DFT results

Within r2SCAN on HSE06 geometries, a carbon–magnesium defect pair (C_N–Mg_Al) in aluminum nitride (AlN) (charge 0, spin 1, about Cs symmetry, nucleus: N with 3 Al at 1.84 to 1.87 Å and 1 Mg at 1.99 Å, 3.33 Å from the atom with the most spin, mean of 2 alike) (remark: the ground state is unsure) is found to have a quadrupole coupling eQVzz/h of ¹⁴N of -0.43 MHz and a net spin on the atom (in its Voronoi cell) of 0.048 electrons.
The reaction N2H4 → NH2* + NH2* (dissociative adsorption) on unpassivated Pd(111) surface (cell cross-section 1.05 nm² parallel to the surface) was studied in r2SCAN+rVV10 (remark: this method missed its lab check on barriers; r2SCAN+rVV10's magnetism here may be an artefact), where its activation barrier (from the adsorbed state) equals 0.94 eV, its transition-state energy (relative to the separated reactants) equals -0.37 eV and its reverse barrier equals 1.75 eV.
The reaction O-H* + BBr3 → O-BBr2* + HBr (first ligand exchange) on hydroxylated monoclinic HfO₂(-111) surface bearing 2.3 terminal OH and 2.3 bridging OH per nm² (calculated in a cell of 1.31 square nanometers) was studied in r2SCAN+rVV10 (remark: not checked against measurements), where its reaction energy (from the separated reactants to the separated products) equals -0.99 eV and its reaction energy (from the separated reactants to the separated products, at the best site found) equals -2.50 eV.
Within DFT (PBEsol), diffusion of Sn along the coincidence interface between Rh(111) and Ti-terminated TiN(111) (domain-matched at 16:13 surface unit cells, 13.9° twist, TiN carrying strains of -0.4% and -0.4%) (remark: the same calculation in r2SCAN missed its lab check; an idealized interface; metastable, as the host can rebuild around the defect) is found to have an activation energy including any defect formation (along [-101]) of 3.38 eV, an activation energy including any defect formation (along [1-21]) of 3.38 eV, an activation energy in the easiest direction minus the bulk's of -0.37 eV and an activation energy in the easiest direction minus the bulk's, plus the segregation energy of -0.59 eV.
The reaction C-C + HBr → C-Br + H-C of one molecule with one C-C bond in a-C:H with 36 at.% H (modeled as C₉₆H₅₄) (at one 1.58 Å bond picked for a low transition state, with the attacked C bonded to 1 H and 2 C, and the leaving C to 4 C at angles of 91°, 113° and 133° to the bond) was studied in PBE0-D3(BJ) on r2SCAN+rVV10 geometries (remark: the glass is a bond-switching model), where its theoretical gap of the cell at Γ (before the molecule comes) equals 3.67 eV and its theoretical gap of the cell at Γ (with the molecule beside it, before it reacts) equals 3.68 eV.
Within harmonic transition-state theory on optB88-vdW//rev-vdW-DF2, the dissociation of Al(CH₃CH(CH₂)CH₃)Cl₂* into Al(CH₃CH(CH₂)CH₃)Cl* and Cl* on Al-terminated NiAl(100) (remark: the same calculation in rev-vdW-DF2 missed its lab check on barriers) is found to have a log10 of the forward rate constant in s⁻¹ (200 °C) of 10.8, a log10 of the forward rate constant in s⁻¹ (300 °C) of 11.2, a log10 of the forward rate constant in s⁻¹ (400 °C) of 11.5, a log10 of the backward rate constant in s⁻¹ (300 °C, per site at unit coverages) of 11.3 and a log10 of the reaction probability per collision from the gas (300 °C) of 0.0.
Within DFT (PBEsol), migration of the complex of substitutional W and a vacancy on Ru sites along the Σ3 (112) symmetric tilt grain boundary about [1-10] in CsCl-structured RuAl (remark: not checked against measurements; the defect's lowest form includes an antisite, and might come apart) is found to have a segregation energy from the same defect in bulk RuAl (negative if bound) of -1.38 eV.
Within RPBE, a single Mg atom adsorbed on Cu(100) (unreacted with the surface) (remark: the same calculation in r2SCAN+rVV10 missed its lab check) is found to have a binding energy against the free atom (positive if bound) of 1.34 eV.
the reaction Al(CH3CH(CH2)CH3)2(Me-amd)* → Al(CH3CH(CH2)CH3)(Me-amd)* + CH3CH(CH2)CH3* on Al/Cu-terminated θ-CuAl2(101) (Me-amd: N,N'-dimethylacetamidinate) was studied in RPBE//rev-vdW-DF2 (remark: the reactant is unbound in this method, so this means little), where its activation barrier from the adsorbed reactant equals 0.32 eV.
aqueous H₂O₂ oxidation, with HCl participating, of the Si–Ge bond in a cluster mimicking SiGe (Si(GeH₃)₃-GeH₃) (3 extra explicit H2O, preassociated etchant at 1 mol/L, concerted oxidation) was studied in ωB97M-V/C-PCM//B3LYP-D4 (remark: this method missed its lab check; the change with temperature is unreliable; probably too high, as this functional overestimates saddles with a long O-O bond; ωB97M-V's barriers for Ge and SiGe are far above those from measured etch rates), where its log10 of the Eyring rate per bond in s⁻¹ (80 °C, 1 mol/L of preassociated etchant) equals -11.8.
Within ωB97M-V/SMD//B3LYP-D4 with no outer waters, the water-solvated [Sn(C₂H₃O₂)₂(OH)₂(H₂O)₂] complex (octahedral, singlet, ligand bound by 2 carboxyl O; ligand, in any protonation state: acetate) is found to have a lowest Wiberg bond order from Sn to the ligand's carboxyl O of 0.42, a highest Wiberg bond order from Sn to the ligand's carboxyl O of 0.44, a lowest Wiberg bond order from Sn to hydroxide of 0.63, a highest Wiberg bond order from Sn to hydroxide of 0.64 and a Wiberg bond order from Sn to water of 0.35.
Within r2SCAN+rVV10, a cluster of 3 indium atoms on a bare (10-10)-oriented wurtzite ZnO substrate (lowest-energy flat-lying configuration) is found to have a shortest In-In distance within the cluster of 2.89 Å, a shortest distance to a surface O atom of 2.25 Å, a net Bader charge on the cluster of 1.19 e, a net Hirshfeld spin moment on the cluster of 0.5 μB and an adhesion energy against the free cluster frozen in this shape (positive if bound) of 4.76 eV.
Within r2SCAN-D4//ωB97X-D3(BJ), the gas-phase ion-pair formation e⁻ + Nb(O)Et3 → NbEt3⁺ + O⁻ + e⁻ (remark: not checked against measurements) is found to have a thermochemical threshold energy at 0 K of 11.80 eV.
A Si dangling bond (backed by two Si and one Ge, a centre of the Pb family) near the interface of SiO₂ on Si₀.₅Ge₀.₅(001) coherently strained to Si (0.9 Å into the Si0.5Ge0.5 from interface 1, total charge 0, reaction: Si-H + H2O → Si-OH + H2) was studied in HSE06 + transition-state theory with a kT/h prefactor (remark: one path at one site in one model; not checked against measurements), where its log10 of the zero-point-corrected reverse rate per second (at 125 °C) equals -9.9 and its log10 of the zero-point-corrected reverse rate per second (at 400 °C) equals -0.4.
the reaction HCHO* → CH2* + O* on Ru(0001) precovered with 1.3 PhEt per nm² (1.59 nm² cell, PhEt: ethylbenzene) was studied in RPBE//rev-vdW-DF2 (remark: the clean surface's cell may differ in width), where its energy of the transition state less that on the clean surface, both relative to the gas equals 0.11 eV.
Within HSE06 hybrid DFT, K on Ge's site in Ge4SeS3 (P-1) (an ordered alloy, on the 2i site with 3 S neighbours at a mean 2.44 Å) is found to have a distance from the K atom to its nearest neighbour, S (charge -1) of 2.97 Å and a displacement of the K atom from the lattice site (charge -1) of 0.46 Å.